r2SCAN+rVV10 predicts that a shorted capacitor of polar (Pca21) Hf0.5Zr0.5O2 (001) between Ta-ended TaN(111) electrodes (8 cation planes thick, ordered alloy, rock-salt TaN strained to fit the film, abrupt single-domain model, polarization counted from cubic fluorite, polarized from bottom to top, with one O vacancy in the outermost layer at the bottom interface, one per 79 Å², neutral cell) (remark: not checked against measurements; an electrode reconstructed) has a distance from the removed atom's site to the nearest zirconium after ionic relaxation of 2.29 Å, a distance from the removed atom's site to the nearest tantalum after ionic relaxation of 1.91 Å, a distance from the removed atom's site to the nearest oxygen after ionic relaxation of 2.49 Å, a distance from the removed atom's site to the nearest nitrogen after ionic relaxation of 2.60 Å and a distance from the removed atom's site to the nearest hafnium after ionic relaxation of 2.59 Å. r2SCAN+rVV10 predicts that a shorted capacitor of polar (Pca21) Hf0.5Zr0.5O2 (001) between O-ended IrO2(100) electrodes (8 cation planes thick, ordered alloy, rutile IrO2 strained to fit the film, abrupt single-domain model, polarization counted from cubic fluorite, polarized from bottom to top, with one O vacancy in the outermost layer at the bottom interface, one per 79 Å², neutral cell) (remark: not checked against measurements; the film became distorted at an interface) has a distance from the removed atom's site to the nearest zirconium after ionic relaxation of 2.62 Å, a distance from the removed atom's site to the nearest oxygen after ionic relaxation of 1.79 Å and a distance from the removed atom's site to the nearest hafnium after ionic relaxation of 2.05 Å. r2SCAN+rVV10 predicts that a ferroelectric Pca2_1 Hf0.5Zr0.5O2(001) film sandwiched between Ru(0001) electrodes under short-circuit conditions (8 cation planes thick, ordered alloy, hcp Ru strained to fit the film, abrupt single-domain model, polarization counted from cubic fluorite, polarized from bottom to top, with one O vacancy in the outermost layer at the bottom interface, one per 79 Å², neutral cell) (remark: not checked against measurements; the electrode is strained by up to 5.9%) has a distance from the removed atom's site to the nearest zirconium after ionic relaxation of 2.26 Å, a distance from the removed atom's site to the nearest ruthenium after ionic relaxation of 2.00 Å, a distance from the removed atom's site to the nearest oxygen after ionic relaxation of 2.05 Å and a distance from the removed atom's site to the nearest hafnium after ionic relaxation of 2.21 Å. r2SCAN+rVV10 predicts that a shorted Hf0.5Zr0.5O2-based FeCAP (Pca21 phase, (001) orientation) with MoSi2(001) electrodes terminated by silicon (8 cation planes thick, ordered alloy, tetragonal MoSi2 strained to fit the film, abrupt single-domain model, polarization counted from cubic fluorite, polarized from bottom to top, with one O vacancy in the outermost layer at the bottom interface, one per 53 Å², neutral cell) (remark: not checked against measurements) has a distance from the removed atom's site to the nearest zirconium after ionic relaxation of 2.23 Å, a distance from the removed atom's site to the nearest silicon after ionic relaxation of 2.09 Å, a distance from the removed atom's site to the nearest oxygen after ionic relaxation of 2.48 Å and a distance from the removed atom's site to the nearest molybdenum after ionic relaxation of 2.28 Å. r2SCAN+rVV10 predicts that a shorted Hf0.5Zr0.5O2-based FeCAP (Pca21 phase, (001) orientation) with WSi2(001) electrodes terminated by silicon (8 cation planes thick, ordered alloy, tetragonal WSi2 strained to fit the film, abrupt single-domain model, polarization counted from cubic fluorite, polarized from bottom to top, with one O moved from the film's outermost layer into the electrode at the top interface, one per 53 Å², neutral cell) (remark: not checked against measurements) has a distance from the removed atom's site to the nearest zirconium after ionic relaxation of 1.98 Å, a distance from the removed atom's site to the nearest tungsten after ionic relaxation of 2.54 Å, a distance from the removed atom's site to the nearest oxygen after ionic relaxation of 2.14 Å, a distance from the removed atom's site to the nearest hafnium after ionic relaxation of 2.17 Å, a distance from the moved O to the nearest W (after relaxation) of 2.15 Å and a distance from the moved O to the nearest Si (after relaxation) of 1.66 Å. r2SCAN+rVV10 gives a ferroelectric Pca2_1 Hf0.5Zr0.5O2(001) film sandwiched between Rh(110) electrodes under short-circuit conditions (8 cation planes thick, ordered alloy, fcc Rh strained to fit the film, abrupt single-domain model, polarization counted from cubic fluorite, polarized from bottom to top, with one O moved from the film's outermost layer into the electrode at the top interface, one per 79 Å², neutral cell) (remark: not checked against measurements) a distance from the removed atom's site to the nearest zirconium after ionic relaxation of 1.72 Å, a distance from the removed atom's site to the nearest rhodium after ionic relaxation of 2.10 Å, a distance from the removed atom's site to the nearest oxygen after ionic relaxation of 1.98 Å, a distance from the removed atom's site to the nearest hafnium after ionic relaxation of 2.09 Å and a distance from the moved O to the nearest Rh (after relaxation) of 1.94 Å. r2SCAN+rVV10 predicts that a shorted capacitor of polar (Pca21) Hf0.5Zr0.5O2 (111) between Pt(111) electrodes (6 cation planes thick, ordered alloy, fcc Pt strained to fit the film, abrupt single-domain model, polarization counted from cubic fluorite, polarized from bottom to top, with one O vacancy just under cation plane 2 from the bottom (by its place in the cubic fluorite), on a site that is threefold in the bulk, one per 45 Å², neutral cell) (remark: not checked against measurements; an electrode reconstructed; the defect is spread over several sites) has a distance from the removed atom's site to the nearest zirconium after ionic relaxation of 2.53 Å, a distance from the removed atom's site to the nearest oxygen after ionic relaxation of 1.63 Å and a distance from the removed atom's site to the nearest hafnium after ionic relaxation of 2.02 Å. r2SCAN+rVV10 predicts that a shorted capacitor of polar (Pca21) Hf0.5Zr0.5O2 (001) between RhAl(110) electrodes (8 cation planes thick, ordered alloy, CsCl-type RhAl strained to fit the film, abrupt single-domain model, polarization counted from cubic fluorite, polarized from bottom to top, with one O moved from the film's outermost layer into the electrode at the bottom interface, one per 79 Å², neutral cell) (remark: not checked against measurements; an electrode reconstructed) has a distance from the removed atom's site to the nearest zirconium after ionic relaxation of 2.05 Å, a distance from the removed atom's site to the nearest rhodium after ionic relaxation of 1.23 Å, a distance from the removed atom's site to the nearest oxygen after ionic relaxation of 2.58 Å, a distance from the removed atom's site to the nearest aluminum after ionic relaxation of 1.79 Å, a distance from the moved O to the nearest Rh (after relaxation) of 2.19 Å and a distance from the moved O to the nearest O (after relaxation) of 2.49 Å. r2SCAN+rVV10 gives a short-circuited TiN(111)/Hf0.5Zr0.5O2(001)/TiN(111) capacitor with a polar Pca2_1 film and Ti-terminated electrodes (8 cation planes thick, ordered alloy, rock-salt TiN strained to fit the film, abrupt single-domain model, polarization counted from cubic fluorite, polarized from bottom to top, with one O vacancy between cation planes 7 and 8 from the bottom, on a site that is fourfold in the bulk, one per 79 Å², neutral cell) (remark: not checked against measurements; the film became distorted at an interface) a distance from the removed atom's site to the nearest zirconium after ionic relaxation of 1.90 Å, a distance from the removed atom's site to the nearest oxygen after ionic relaxation of 2.38 Å and a distance from the removed atom's site to the nearest hafnium after ionic relaxation of 2.03 Å.